Relaxed structures from a DFT study of interstitial H at the 1/2⟨110⟩ edge dislocation in Pd (Fm-3m)

They can include metastable forms and reference structures, such as a clean host or a free molecule. Learned potentials proposed many of the starting structures, and made any amorphous part.

The defect in the dipole's cell (HPd744), relaxed in PBEsol with the first 500 atoms held:
745
Lattice="42.7653 0 0 0.0709 26.8455 2.3746 0 0 9.4982" pbc="T T T"
Pd 19.952 1.072 0.744
Pd 17.099 1.223 0.717
Pd 42.672 1.163 0.729
Pd 2.759 1.301 0.702
Pd 5.615 1.403 0.681
Pd 8.49 1.445 0.675
Pd 11.375 1.429 0.677
Pd 14.242 1.353 0.69
Pd 28.56 7.422 0.691
Pd 31.296 7.415 0.692
Pd 34.032 7.45 0.688
Pd 25.825 7.469 0.686
Pd 36.768 7.527 0.678
Pd 23.094 7.56 0.677
Pd 17.703 7.836 0.699
Pd 2.09 7.926 0.721
Pd 22.799 0.926 0.769
Pd 15.075 7.994 0.783
Pd 4.701 8.055 0.832
Pd 12.482 8.064 0.921
Pd 9.889 8.043 1.013
Pd 7.291 8.064 0.969
Pd 1.243 3.424 1.444
Pd 15.761 3.484 1.424
Pd 4.111 3.552 1.403
Pd 7.01 3.616 1.367
Pd 9.948 3.619 1.358
Pd 12.875 3.589 1.381
Pd 24.288 3.066 1.517
Pd 21.464 3.19 1.493
Pd 18.623 3.336 1.463
Pd 41.16 3.28 1.475
Pd 27.237 9.691 1.487
Pd 29.941 9.666 1.484
Pd 35.349 9.732 1.488
Pd 24.538 9.759 1.493
Pd 38.043 9.832 1.492
Pd 21.853 9.876 1.502
Pd 19.187 10.027 1.525
Pd 40.721 9.968 1.505
Pd 0.616 10.122 1.538
Pd 16.535 10.191 1.566
Pd 3.267 10.27 1.586
Pd 5.924 10.349 1.65
Pd 13.882 10.313 1.624
Pd 22.004 16.691 1.582
Pd 19.348 16.853 1.617
Pd 16.674 16.993 1.633
Pd 3.171 17.056 1.639
Pd 5.872 17.128 1.643
Pd 11.281 17.143 1.644
Pd 13.982 17.092 1.639
Pd 8.577 17.154 1.645
Pd 11.226 10.348 1.686
Pd 8.577 10.352 1.699
Pd 8.475 5.786 1.98
Pd 11.438 5.781 2
Pd 14.426 5.729 2.107
Pd 5.493 5.775 2.059
Pd 39.642 5.413 2.242
Pd 20.17 5.457 2.229
Pd 42.453 5.544 2.21
Pd 17.334 5.599 2.187
Pd 2.546 5.68 2.16
Pd 25.754 5.236 2.28
Pd 28.529 5.183 2.29
Pd 31.3 5.176 2.292
Pd 34.073 5.216 2.284
Pd 22.97 5.331 2.259
Pd 36.852 5.298 2.267
Pd 25.925 11.978 2.299
Pd 23.247 12.076 2.317
Pd 20.579 12.222 2.337
Pd 41.996 12.32 2.348
Pd 4.317 26.004 2.342
Pd 12.827 26.043 2.337
Pd 7.152 26.075 2.332
Pd 9.99 26.089 2.332
Pd 17.918 12.384 2.362
Pd 1.894 12.47 2.375
Pd 15.253 12.525 2.39
Pd 4.564 12.58 2.404
Pd 7.238 12.622 2.434
Pd 9.909 12.623 2.443
Pd 12.581 12.602 2.422
Pd 20.831 19.043 2.447
Pd 4.473 19.346 2.444
Pd 15.414 19.299 2.449
Pd 7.209 19.397 2.438
Pd 9.945 19.406 2.438
Pd 12.681 19.374 2.441
Pd 21.361 25.654 2.402
Pd 18.509 25.806 2.376
Pd 1.48 25.888 2.362
Pd 15.665 25.943 2.352
Pd 18.136 19.185 2.457
Pd 1.74 19.254 2.455
Pd 9.933 1.444 3.05
Pd 21.734 7.62 3.048
Pd 38.132 7.58 3.047
Pd 40.849 7.706 3.042
Pd 21.376 0.997 3.132
Pd 18.526 1.148 3.105
Pd 41.248 1.09 3.115
Pd 1.333 1.235 3.09
Pd 15.671 1.293 3.078
Pd 4.186 1.359 3.065
Pd 7.05 1.432 3.051
Pd 12.811 1.399 3.056
Pd 27.192 7.44 3.064
Pd 29.928 7.414 3.066
Pd 32.664 7.428 3.065
Pd 24.458 7.51 3.056
Pd 35.4 7.484 3.058
Pd 0.767 7.849 3.065
Pd 19.036 7.759 3.056
Pd 16.382 7.917 3.107
Pd 3.401 8 3.143
Pd 21.947 14.417 3.14
Pd 24.219 0.863 3.154
Pd 13.777 8.047 3.224
Pd 19.286 14.579 3.166
Pd 0.533 14.671 3.181
Pd 16.62 14.729 3.186
Pd 3.207 14.797 3.197
Pd 13.942 14.833 3.203
Pd 5.89 14.87 3.212
Pd 8.575 14.893 3.223
Pd 11.259 14.882 3.219
Pd 3.027 21.535 3.233
Pd 16.91 21.475 3.249
Pd 5.805 21.612 3.218
Pd 8.577 21.646 3.212
Pd 11.348 21.633 3.215
Pd 14.124 21.575 3.226
Pd 5.997 8.076 3.279
Pd 19.713 21.346 3.279
Pd 8.589 8.047 3.383
Pd 11.187 8.053 3.356
Pd 8.476 3.621 3.733
Pd 11.417 3.611 3.74
Pd 17.194 3.412 3.819
Pd 42.581 3.352 3.835
Pd 2.674 3.493 3.799
Pd 14.322 3.546 3.776
Pd 5.555 3.595 3.758
Pd 25.695 3.018 3.901
Pd 22.878 3.124 3.88
Pd 39.743 3.211 3.863
Pd 20.046 3.261 3.853
Pd 25.887 9.719 3.865
Pd 28.589 9.673 3.86
Pd 31.293 9.667 3.858
Pd 23.193 9.812 3.871
Pd 36.698 9.776 3.864
Pd 20.518 9.949 3.886
Pd 39.384 9.897 3.871
Pd 42.053 10.044 3.894
Pd 17.86 10.109 3.918
Pd 1.941 10.2 3.935
Pd 4.595 10.321 3.991
Pd 12.553 10.34 4.032
Pd 15.209 10.262 3.968
Pd 20.678 16.774 3.976
Pd 18.014 16.927 4.001
Pd 1.825 17.003 4.012
Pd 15.33 17.049 4.011
Pd 4.52 17.098 4.015
Pd 7.224 17.146 4.019
Pd 12.632 17.124 4.016
Pd 9.929 17.153 4.02
Pd 21.264 23.466 4.046
Pd 18.42 23.614 4.015
Pd 1.553 23.69 3.998
Pd 15.594 23.741 3.99
Pd 4.367 23.796 3.978
Pd 12.782 23.831 3.973
Pd 7.174 23.86 3.968
Pd 9.977 23.872 3.967
Pd 9.901 10.349 4.076
Pd 7.252 10.355 4.055
Pd 6.989 5.788 4.382
Pd 9.954 5.783 4.352
Pd 12.933 5.767 4.423
Pd 4.006 5.738 4.491
Pd 15.892 5.67 4.529
Pd 24.363 5.279 4.645
Pd 21.572 5.391 4.62
Pd 38.245 5.352 4.63
Pd 18.758 5.527 4.585
Pd 41.043 5.477 4.601
Pd 1.108 5.613 4.563
Pd 27.142 5.204 4.661
Pd 29.914 5.174 4.666
Pd 32.686 5.19 4.664
Pd 35.461 5.252 4.652
Pd 24.585 12.019 4.683
Pd 21.912 12.145 4.7
Pd 40.665 12.242 4.71
Pd 19.249 12.303 4.723
Pd 0.562 12.397 4.736
Pd 42.824 25.82 4.747
Pd 17.086 25.878 4.738
Pd 2.899 25.951 4.726
Pd 5.735 26.046 4.71
Pd 14.246 25.999 4.718
Pd 8.571 26.089 4.706
Pd 11.409 26.073 4.708
Pd 3.228 12.533 4.763
Pd 16.587 12.46 4.75
Pd 5.901 12.609 4.794
Pd 8.574 12.625 4.817
Pd 11.244 12.617 4.81
Pd 13.917 12.572 4.78
Pd 19.489 19.117 4.83
Pd 16.778 19.246 4.829
Pd 3.105 19.305 4.824
Pd 14.048 19.342 4.819
Pd 5.841 19.377 4.815
Pd 8.577 19.406 4.812
Pd 11.313 19.395 4.813
Pd 22.787 25.58 4.791
Pd 19.934 25.73 4.764
Pd 5.615 1.403 5.43
Pd 8.49 1.445 5.424
Pd 11.375 1.429 5.426
Pd 14.242 1.353 5.44
Pd 28.56 7.422 5.44
Pd 31.296 7.415 5.441
Pd 34.032 7.45 5.437
Pd 25.825 7.469 5.435
Pd 36.768 7.527 5.427
Pd 23.094 7.56 5.426
Pd 39.493 7.641 5.417
Pd 20.381 7.686 5.423
Pd 17.703 7.836 5.448
Pd 42.196 7.776 5.423
Pd 22.799 0.926 5.518
Pd 19.952 1.072 5.493
Pd 17.099 1.223 5.466
Pd 42.672 1.163 5.478
Pd 2.759 1.301 5.452
Pd 2.09 7.926 5.47
Pd 15.075 7.994 5.532
Pd 23.279 14.343 5.501
Pd 20.617 14.498 5.528
Pd 4.701 8.055 5.581
Pd 1.869 14.739 5.564
Pd 17.954 14.658 5.551
Pd 4.548 14.841 5.579
Pd 15.282 14.788 5.569
Pd 7.233 14.886 5.593
Pd 9.917 14.891 5.597
Pd 12.601 14.864 5.586
Pd 18.308 21.413 5.638
Pd 1.634 21.482 5.619
Pd 15.515 21.529 5.611
Pd 4.417 21.579 5.599
Pd 7.191 21.635 5.588
Pd 9.963 21.645 5.587
Pd 12.735 21.609 5.594
Pd 7.291 8.064 5.718
Pd 12.482 8.064 5.67
Pd 21.126 21.276 5.673
Pd 9.889 8.043 5.763
Pd 7.01 3.616 6.116
Pd 9.948 3.619 6.107
Pd 12.875 3.589 6.13
Pd 21.464 3.19 6.242
Pd 18.623 3.336 6.212
Pd 41.16 3.28 6.225
Pd 1.243 3.424 6.193
Pd 15.761 3.484 6.173
Pd 4.111 3.552 6.153
Pd 27.237 9.691 6.236
Pd 29.941 9.666 6.233
Pd 35.349 9.732 6.237
Pd 24.538 9.759 6.242
Pd 38.043 9.832 6.241
Pd 24.288 3.066 6.266
Pd 21.853 9.876 6.251
Pd 19.187 10.027 6.274
Pd 40.721 9.968 6.254
Pd 0.616 10.122 6.287
Pd 16.535 10.191 6.316
Pd 3.267 10.27 6.336
Pd 22.004 16.691 6.331
Pd 5.771 23.834 6.346
Pd 8.575 23.873 6.341
Pd 11.379 23.858 6.343
Pd 5.924 10.349 6.399
Pd 11.226 10.348 6.435
Pd 13.882 10.313 6.373
Pd 8.577 10.352 6.448
Pd 19.348 16.853 6.366
Pd 16.674 16.993 6.382
Pd 3.171 17.056 6.388
Pd 5.872 17.128 6.392
Pd 11.281 17.143 6.393
Pd 13.982 17.092 6.388
Pd 8.577 17.154 6.395
Pd 19.839 23.541 6.404
Pd 2.961 23.748 6.362
Pd 17.005 23.681 6.376
Pd 14.187 23.792 6.355
Pd 8.475 5.786 6.729
Pd 11.438 5.781 6.749
Pd 5.493 5.775 6.808
Pd 17.334 5.599 6.937
Pd 2.546 5.68 6.909
Pd 14.426 5.729 6.856
Pd 25.754 5.236 7.029
Pd 28.529 5.183 7.039
Pd 31.3 5.176 7.041
Pd 34.073 5.216 7.034
Pd 22.97 5.331 7.008
Pd 36.852 5.298 7.016
Pd 39.642 5.413 6.991
Pd 20.17 5.457 6.978
Pd 42.453 5.544 6.959
Pd 25.925 11.978 7.048
Pd 23.247 12.076 7.066
Pd 20.579 12.222 7.086
Pd 41.996 12.32 7.097
Pd 17.918 12.384 7.111
Pd 1.894 12.47 7.124
Pd 15.253 12.525 7.139
Pd 18.509 25.806 7.125
Pd 1.48 25.888 7.111
Pd 15.665 25.943 7.102
Pd 4.317 26.004 7.091
Pd 12.827 26.043 7.086
Pd 7.152 26.075 7.082
Pd 9.99 26.089 7.081
Pd 4.564 12.58 7.153
Pd 7.238 12.622 7.183
Pd 9.909 12.623 7.192
Pd 12.581 12.602 7.171
Pd 20.831 19.043 7.196
Pd 18.136 19.185 7.206
Pd 1.74 19.254 7.204
Pd 4.473 19.346 7.193
Pd 15.414 19.299 7.198
Pd 7.209 19.397 7.187
Pd 9.945 19.406 7.187
Pd 12.681 19.374 7.19
Pd 21.361 25.654 7.152
Pd 1.333 1.235 7.839
Pd 15.671 1.293 7.827
Pd 4.186 1.359 7.814
Pd 7.05 1.432 7.799
Pd 9.933 1.444 7.799
Pd 12.811 1.399 7.805
Pd 27.192 7.44 7.813
Pd 29.928 7.414 7.815
Pd 32.664 7.428 7.814
Pd 24.458 7.51 7.805
Pd 35.4 7.484 7.807
Pd 21.734 7.62 7.797
Pd 38.132 7.58 7.796
Pd 40.849 7.706 7.791
Pd 0.767 7.849 7.814
Pd 19.036 7.759 7.804
Pd 24.219 0.863 7.903
Pd 21.376 0.997 7.88
Pd 18.526 1.148 7.854
Pd 41.248 1.09 7.864
Pd 16.382 7.917 7.856
Pd 3.401 8 7.892
Pd 21.947 14.417 7.889
Pd 19.286 14.579 7.915
Pd 0.533 14.671 7.93
Pd 16.62 14.729 7.935
Pd 3.207 14.797 7.946
Pd 13.777 8.047 7.973
Pd 5.997 8.076 8.028
Pd 13.942 14.833 7.953
Pd 5.89 14.87 7.961
Pd 8.575 14.893 7.972
Pd 11.259 14.883 7.968
Pd 19.713 21.346 8.029
Pd 3.027 21.535 7.982
Pd 16.91 21.475 7.998
Pd 5.805 21.612 7.967
Pd 8.577 21.646 7.961
Pd 11.348 21.633 7.964
Pd 14.124 21.575 7.975
Pd 8.589 8.047 8.132
Pd 11.187 8.053 8.105
Pd 2.674 3.493 8.548
Pd 14.322 3.546 8.525
Pd 5.555 3.595 8.507
Pd 8.476 3.621 8.482
Pd 11.417 3.611 8.489
Pd 22.878 3.124 8.629
Pd 39.743 3.211 8.612
Pd 20.046 3.261 8.602
Pd 17.194 3.412 8.568
Pd 42.581 3.352 8.584
Pd 25.887 9.719 8.614
Pd 28.589 9.673 8.609
Pd 31.293 9.667 8.607
Pd 23.193 9.812 8.62
Pd 36.698 9.776 8.613
Pd 20.518 9.949 8.635
Pd 39.384 9.897 8.62
Pd 42.053 10.044 8.642
Pd 25.695 3.018 8.65
Pd 17.86 10.109 8.667
Pd 1.941 10.2 8.684
Pd 4.595 10.321 8.74
Pd 15.209 10.262 8.717
Pd 20.678 16.774 8.725
Pd 18.014 16.927 8.75
Pd 1.553 23.69 8.748
Pd 15.594 23.741 8.739
Pd 4.367 23.796 8.727
Pd 12.782 23.831 8.722
Pd 7.174 23.86 8.717
Pd 9.977 23.872 8.716
Pd 9.901 10.349 8.825
Pd 12.553 10.34 8.781
Pd 7.252 10.355 8.804
Pd 1.825 17.003 8.761
Pd 15.33 17.049 8.76
Pd 4.52 17.098 8.764
Pd 7.224 17.146 8.768
Pd 12.632 17.124 8.765
Pd 9.929 17.153 8.769
Pd 21.264 23.466 8.795
Pd 18.42 23.614 8.764
Pd 6.989 5.788 9.131
Pd 9.954 5.783 9.101
Pd 4.006 5.738 9.24
Pd 12.933 5.767 9.172
Pd 18.758 5.527 9.334
Pd 1.108 5.613 9.312
Pd 15.892 5.67 9.278
Pd 27.142 5.204 9.41
Pd 29.914 5.174 9.415
Pd 32.686 5.19 9.413
Pd 24.363 5.279 9.394
Pd 35.461 5.252 9.401
Pd 21.572 5.391 9.368
Pd 38.245 5.352 9.379
Pd 41.043 5.477 9.35
Pd 24.585 12.02 9.431
Pd 21.912 12.145 9.449
Pd 40.665 12.242 9.459
Pd 19.249 12.303 9.472
Pd 0.562 12.397 9.485
Pd 3.228 12.533 9.512
Pd 16.587 12.46 9.499
Pd 5.901 12.609 9.543
Pd 13.917 12.572 9.529
Pd 22.787 25.58 9.54
Pd 19.934 25.73 9.513
Pd 42.824 25.82 9.496
Pd 17.086 25.878 9.487
Pd 2.899 25.951 9.474
Pd 5.735 26.046 9.459
Pd 14.246 25.999 9.467
Pd 8.571 26.089 9.455
Pd 11.409 26.073 9.457
Pd 8.574 12.625 9.566
Pd 11.244 12.617 9.559
Pd 19.489 19.117 9.579
Pd 16.778 19.246 9.578
Pd 3.105 19.305 9.573
Pd 14.048 19.342 9.568
Pd 5.841 19.377 9.564
Pd 8.577 19.406 9.561
Pd 11.313 19.395 9.562
Pd 39.493 7.641 10.166
Pd 20.381 7.686 10.172
Pd 42.196 7.776 10.172
Pd 23.279 14.343 10.25
Pd 20.617 14.498 10.277
Pd 1.869 14.739 10.313
Pd 17.954 14.658 10.3
Pd 4.548 14.841 10.328
Pd 15.282 14.788 10.318
Pd 7.233 14.886 10.342
Pd 9.917 14.891 10.346
Pd 12.601 14.864 10.335
Pd 4.417 21.579 10.348
Pd 7.191 21.635 10.337
Pd 9.963 21.645 10.336
Pd 12.735 21.609 10.343
Pd 21.126 21.276 10.422
Pd 18.308 21.413 10.386
Pd 1.634 21.482 10.368
Pd 15.515 21.529 10.36
Pd 2.961 23.748 11.111
Pd 17.005 23.681 11.125
Pd 5.771 23.834 11.095
Pd 14.187 23.792 11.104
Pd 8.575 23.873 11.09
Pd 11.379 23.858 11.092
Pd 19.839 23.541 11.153
Pd 28.476 0.742 0.794
Pd 31.315 0.729 0.793
Pd 25.638 0.811 0.788
Pd 34.149 0.779 0.787
Pd 36.985 0.883 0.771
Pd 39.827 1.018 0.752
Pd 29.906 2.945 1.536
Pd 27.101 2.982 1.532
Pd 32.708 2.963 1.534
Pd 35.513 3.034 1.521
Pd 38.33 3.145 1.5
Pd 32.646 9.675 1.486
Pd 32.612 16.45 1.461
Pd 24.654 16.541 1.533
Pd 27.31 16.469 1.469
Pd 35.27 16.499 1.524
Pd 37.922 16.636 1.575
Pd 40.577 16.793 1.614
Pd 0.483 16.938 1.633
Pd 28.668 18.757 2.146
Pd 31.265 18.761 2.135
Pd 28.608 11.932 2.285
Pd 31.293 11.924 2.284
Pd 33.979 11.952 2.295
Pd 36.661 12.035 2.308
Pd 39.333 12.166 2.325
Pd 33.86 18.728 2.254
Pd 26.081 18.759 2.272
Pd 36.457 18.833 2.377
Pd 23.479 18.882 2.392
Pd 39.099 18.985 2.443
Pd 27.072 25.414 2.449
Pd 29.952 25.373 2.448
Pd 32.838 25.384 2.443
Pd 24.214 25.512 2.43
Pd 35.704 25.473 2.428
Pd 38.557 25.603 2.407
Pd 41.404 25.747 2.384
Pd 41.788 19.127 2.46
Pd 38.405 0.948 3.136
Pd 27.285 14.209 3.081
Pd 29.956 14.189 3.063
Pd 32.628 14.191 3.077
Pd 35.303 14.244 3.106
Pd 24.612 14.28 3.112
Pd 37.972 14.365 3.132
Pd 29.897 0.727 3.168
Pd 32.732 0.745 3.167
Pd 27.058 0.769 3.167
Pd 35.566 0.826 3.155
Pd 40.634 14.518 3.159
Pd 22.55 21.202 3.322
Pd 37.366 21.153 3.322
Pd 40.206 21.289 3.285
Pd 0.241 21.421 3.257
Pd 34.43 21.042 3.427
Pd 25.461 21.075 3.406
Pd 28.436 21.031 3.505
Pd 31.402 21.025 3.53
Pd 28.636 16.462 3.817
Pd 31.286 16.457 3.812
Pd 31.306 2.947 3.91
Pd 28.504 2.957 3.909
Pd 34.11 2.993 3.903
Pd 36.92 3.086 3.886
Pd 33.999 9.697 3.862
Pd 25.981 16.493 3.876
Pd 33.941 16.465 3.868
Pd 23.328 16.61 3.934
Pd 36.597 16.562 3.926
Pd 39.248 16.715 3.972
Pd 41.91 16.867 4.001
Pd 41.493 23.556 4.023
Pd 27.008 23.223 4.127
Pd 29.936 23.195 4.139
Pd 32.884 23.193 4.118
Pd 24.124 23.32 4.086
Pd 35.787 23.278 4.083
Pd 38.651 23.412 4.051
Pd 29.966 18.767 4.493
Pd 27.374 18.747 4.576
Pd 32.562 18.741 4.552
Pd 27.266 11.948 4.665
Pd 29.95 11.924 4.657
Pd 32.636 11.932 4.663
Pd 35.321 11.987 4.676
Pd 37.999 12.097 4.69
Pd 24.784 18.807 4.713
Pd 35.155 18.768 4.693
Pd 37.771 18.911 4.793
Pd 22.162 18.963 4.801
Pd 40.439 19.057 4.831
Pd 0.379 19.193 4.833
Pd 28.512 25.384 4.824
Pd 31.401 25.369 4.819
Pd 34.272 25.42 4.81
Pd 25.643 25.455 4.816
Pd 37.13 25.533 4.792
Pd 39.98 25.674 4.77
Pd 28.62 14.195 5.443
Pd 31.291 14.186 5.44
Pd 28.477 0.742 5.542
Pd 31.316 0.728 5.543
Pd 25.639 0.81 5.537
Pd 34.149 0.779 5.536
Pd 36.985 0.884 5.52
Pd 39.826 1.018 5.5
Pd 25.948 14.236 5.47
Pd 33.966 14.209 5.465
Pd 36.639 14.299 5.494
Pd 39.303 14.44 5.52
Pd 41.966 14.595 5.545
Pd 41.609 21.356 5.645
Pd 23.994 21.132 5.731
Pd 35.933 21.09 5.721
Pd 38.795 21.221 5.676
Pd 26.951 21.042 5.838
Pd 32.917 21.026 5.849
Pd 29.911 21.029 5.89
Pd 38.33 3.146 6.25
Pd 32.646 9.675 6.234
Pd 32.611 16.45 6.208
Pd 27.309 16.469 6.218
Pd 29.96 16.459 6.18
Pd 29.906 2.946 6.285
Pd 27.101 2.982 6.28
Pd 32.708 2.963 6.282
Pd 35.514 3.034 6.27
Pd 24.654 16.541 6.282
Pd 35.27 16.502 6.273
Pd 37.922 16.638 6.325
Pd 40.577 16.793 6.363
Pd 0.483 16.938 6.382
Pd 37.222 23.342 6.442
Pd 22.692 23.39 6.439
Pd 40.075 23.485 6.411
Pd 0.143 23.625 6.385
Pd 28.469 23.203 6.513
Pd 31.413 23.191 6.504
Pd 34.344 23.227 6.471
Pd 25.562 23.261 6.482
Pd 28.669 18.759 6.895
Pd 31.264 18.754 6.874
Pd 28.608 11.931 7.034
Pd 31.293 11.923 7.032
Pd 33.979 11.951 7.044
Pd 33.854 18.728 6.989
Pd 26.081 18.76 7.021
Pd 36.662 12.035 7.057
Pd 39.333 12.166 7.074
Pd 36.454 18.838 7.127
Pd 23.479 18.882 7.141
Pd 41.403 25.747 7.133
Pd 39.099 18.986 7.192
Pd 41.788 19.127 7.209
Pd 27.075 25.412 7.197
Pd 29.956 25.37 7.197
Pd 32.839 25.383 7.192
Pd 24.214 25.512 7.179
Pd 35.702 25.472 7.177
Pd 38.556 25.602 7.155
Pd 27.284 14.209 7.83
Pd 29.955 14.185 7.811
Pd 32.628 14.189 7.824
Pd 29.897 0.728 7.917
Pd 32.732 0.746 7.915
Pd 27.057 0.771 7.916
Pd 35.566 0.827 7.903
Pd 38.406 0.95 7.886
Pd 35.304 14.242 7.854
Pd 24.612 14.281 7.861
Pd 37.972 14.366 7.881
Pd 40.634 14.518 7.908
Pd 40.209 21.289 8.035
Pd 0.242 21.421 8.006
Pd 34.507 21.046 8.127
Pd 22.549 21.202 8.071
Pd 37.377 21.154 8.075
Pd 31.346 21.036 8.247
Pd 25.457 21.075 8.154
Pd 28.434 21.032 8.256
Pd 36.92 3.086 8.635
Pd 33.999 9.696 8.611
Pd 31.283 16.448 8.558
Pd 25.981 16.493 8.626
Pd 28.636 16.461 8.566
Pd 33.942 16.458 8.614
Pd 31.307 2.947 8.659
Pd 28.504 2.957 8.658
Pd 34.11 2.993 8.652
Pd 23.328 16.61 8.683
Pd 36.597 16.562 8.674
Pd 39.249 16.715 8.721
Pd 41.911 16.867 8.75
Pd 24.124 23.32 8.835
Pd 35.795 23.287 8.839
Pd 38.654 23.414 8.8
Pd 41.495 23.556 8.772
H 32.964 20.528 8.898
Pd 27.006 23.223 8.875
Pd 29.926 23.206 8.896
Pd 32.889 23.195 8.867
Pd 29.962 18.764 9.245
Pd 27.372 18.746 9.326
Pd 32.559 18.71 9.307
Pd 27.267 11.948 9.415
Pd 29.95 11.924 9.406
Pd 32.636 11.931 9.412
Pd 35.321 11.986 9.425
Pd 37.999 12.096 9.439
Pd 35.16 18.762 9.447
Pd 24.783 18.808 9.463
Pd 37.773 18.911 9.542
Pd 37.133 25.538 9.542
Pd 39.981 25.675 9.519
Pd 22.161 18.964 9.551
Pd 40.439 19.058 9.58
Pd 0.379 19.193 9.583
Pd 28.507 25.39 9.575
Pd 31.4 25.369 9.57
Pd 34.272 25.42 9.561
Pd 25.642 25.456 9.565
Pd 25.948 14.236 10.22
Pd 28.621 14.195 10.192
Pd 31.291 14.186 10.189
Pd 33.966 14.207 10.215
Pd 36.639 14.297 10.242
Pd 39.303 14.44 10.27
Pd 41.966 14.595 10.294
Pd 38.792 21.222 10.427
Pd 41.609 21.356 10.395
Pd 23.993 21.132 10.481
Pd 35.914 21.092 10.493
Pd 26.949 21.042 10.586
Pd 29.916 21.031 10.658
Pd 32.899 21.031 10.658
Pd 29.962 16.461 10.929
Pd 0.143 23.625 11.134
Pd 34.345 23.229 11.23
Pd 25.562 23.262 11.231
Pd 37.223 23.344 11.191
Pd 22.691 23.39 11.188
Pd 40.076 23.485 11.161
Pd 28.463 23.205 11.263
Pd 31.404 23.196 11.26
